r2SCAN+rVV10 gives an interstitial H atom in alpha-SnO [P4/nmm, #129] a hydrogen Bader net charge at a total defect charge of +1 of -0.35 e.
r2SCAN meta-GGA gives H substituting for O in ceria (CeO$_{2}$) a hydrogen Bader net charge at a total defect charge of +3 of 0.55 e and a hydrogen Bader net charge at a total defect charge of +1 of -0.54 e.
r2SCAN+rVV10 gives H on S's site in 1T-HfS2 [P-3m1] a hydrogen Bader net charge at a total defect charge of +1 of -0.65 e.
r2SCAN meta-GGA gives an interstitial H atom in zinc-blende CdS [F$\bar{4}$3m, #216] a hydrogen Bader net charge at a total defect charge of +1 of 0.02 e and a hydrogen Bader net charge at a total defect charge of -1 of -0.50 e.
HSE06 hybrid DFT predicts that interstitial H in a stack of orthorhombic Hf0.5Zr0.5O2 between TiN(111) electrodes with 5.6 more O per nm² (2.6 Å into the electrode, measured from interface 1, 6.3×10¹³/cm²) (remark: one site in one model; run without spin) has a Q$_{Bader}$(H) of -0.43 e.
r2SCAN meta-GGA predicts that H on P's site in zinc-blende AlP [F-43m] has a hydrogen Bader net charge at a total defect charge of +2 of -0.79 e, a hydrogen Bader net charge at a total defect charge of 0 of -0.86 e and a hydrogen Bader net charge at a total defect charge of -1 of -0.88 e.
r2SCAN meta-GGA predicts that H on O's site in anatase TiO2 [I41/amd] has a hydrogen Bader net charge at a total defect charge of +1 of -0.57 e.
r2SCAN meta-GGA predicts that an interstitial H atom in C-type Y$_{2}$O$_{3}$ has a hydrogen Bader net charge at a total defect charge of +1 of 0.57 e and a hydrogen Bader net charge at a total defect charge of -1 of -0.68 e.
r2SCAN+rVV10 predicts that H on S's site in 3R-MoS2 [R3m] (on the 3a site with 3 Mo neighbours at a mean 2.40 Å) has a hydrogen Bader net charge at a total defect charge of +1 of -0.42 e, a hydrogen Bader net charge at a total defect charge of 0 of -0.41 e and a hydrogen Bader net charge at a total defect charge of -1 of -0.40 e.
r2SCAN meta-GGA gives interstitial H in HfZrO4 [Cmmm] (remark: this charge state isn't settled) a hydrogen Bader net charge at a total defect charge of -2 of -0.56 e and a hydrogen Bader net charge at a total defect charge of -3 of -0.60 e.
LAK predicts that interstitial H in a stack of orthorhombic Hf0.5Zr0.5O2 between W(001) electrodes with 6.0 more O per nm² (site: outer electrode plane at interface 1, sheet concentration: 7.5×10¹³/cm²) (remark: one site in one model) has a Q$_{Bader}$(H) of -0.52 e.
r2SCAN meta-GGA predicts that an interstitial H atom in Si$_{2}$ON$_{2}$ [Cmc2$_{1}$, #36] has a hydrogen Bader net charge at a total defect charge of +1 of 0.43 e and a hydrogen Bader net charge at a total defect charge of -1 of -0.74 e.
LAK predicts that H interstitial in an Ru(0001)/amorphous HfO$_{2}$/Ru(0001) stack (3.2 Å into the electrode, measured from interface 1, 10.5×10¹³/cm²) (remark: one site in one model) has a Q$_{Bader}$(H) of -0.31 e.
DFT (PBEsol) predicts that an interstitial H atom in a stack of amorphous HfO$_{2}$ between two W(110) electrodes, with 6.2 excess O atoms per nm² (3.8 Å into the electrode, measured from interface 1, 8.8×10¹³/cm²) (remark: one site in one model) has a Q$_{Bader}$(H) of -0.52 e.
HSE06 hybrid DFT gives H interstitial in a stack of monoclinic HfO$_{2}$(010) between two Pt(111) electrodes (3.8 Å into the electrode, measured from interface 1, 9.4×10¹³/cm²) (remark: one site in one model; only metastable here; run without spin) a Q$_{Bader}$(H) of 0.00 e.
r2SCAN+rVV10 gives interstitial H in wurtzite CdSe [P63mc] a hydrogen Bader net charge at a total defect charge of +1 of -0.08 e and a hydrogen Bader net charge at a total defect charge of -1 of -0.46 e.
HSE06 hybrid DFT predicts that interstitial H in a stack of amorphous HfO$_{2}$ between TaN(001) electrodes with 4.8 extra O per nm² (3.2 Å into the electrode, measured from interface 1, 8.0×10¹³/cm²) (remark: one site in one model) has a Q$_{Bader}$(H) of -0.51 e.
r2SCAN meta-GGA gives an interstitial H atom in ordered Ge$_{0.25}$Si$_{0.75}$ [P$\bar{4}$m2, #115] (alloy with ordered site occupancies) (remark: may be far off, from a poor partition) a hydrogen Bader net charge at a total defect charge of +1 of -0.77 e and a hydrogen Bader net charge at a total defect charge of -1 of -0.59 e.
r2SCAN meta-GGA gives H substituting for N in ordered Sc$_{0.125}$Al$_{0.875}$N [Cm, #8] (ordered alloy, site 4b, coordination 3 Al + 1 Sc, mean host bond length 1.91 Å) a hydrogen Bader net charge at a total defect charge of +2 of -0.84 e, a hydrogen Bader net charge at a total defect charge of +1 of -0.89 e, a hydrogen Bader net charge at a total defect charge of 0 of -0.90 e, a hydrogen Bader net charge at a total defect charge of -1 of -0.99 e and a hydrogen Bader net charge at a total defect charge of -2 of -0.91 e.
LAK predicts that interstitial H in a stack of amorphous SiO2 between Mo(110) electrodes with 1.8 more O per nm² (3.8 Å inside the electrode from interface 1, 8.9×10¹³ per cm²) (remark: one site in one model) has a Q$_{Bader}$(H) of -0.63 e.
r2SCAN meta-GGA predicts that an interstitial H atom in Al$_{7}$BN$_{8}$ [Cm, #8] (alloy with ordered site occupancies) has a hydrogen Bader net charge at a total defect charge of +1 of 0.31 e and a hydrogen Bader net charge at a total defect charge of -1 of -0.85 e.
HSE06 hybrid DFT predicts that interstitial hydrogen in an m-ZrO$_{2}$(010) stack contacted on both sides by TiN(001) electrodes (3.6 Å into the electrode, measured from interface 2, 9.2×10¹³/cm²) (remark: one site in one model) has a Q$_{Bader}$(H) of 0.22 e.
DFT (PBEsol) predicts that interstitial H in a stack of monoclinic HfO2(010) between Mo(110) electrodes with 5.6 more O per nm² (3.3 Å inside the electrode from interface 1, 9.4×10¹³ per cm²) (remark: one site in one model) has a Q$_{Bader}$(H) of -0.49 e.
HSE06 hybrid DFT predicts that interstitial H inside the layer in free-standing monolayer 1T-PtSe2 (remark: such sites, shapes and spins missed their lab check) has a Bader charge of the H atom in charge state 0 of 0.00 e, a net spin magnetic moment (q = -1) of 0.0 Bohr magnetons, a d(H–Pt) to the nearest neighbour at q = -1 of 1.63 Å and a Bader charge of the H atom in charge state -1 of 0.08 e.